crystal	symmetry	system	theory	mean nearest-neighbour distance [Å]	avg. 1NN shell distance (Bi site) [Å]
rhombohedral LaBi₄AgS₈	No. 160	in the unit cell of LaIn₄AgS₈	r2SCAN	2.549	2.686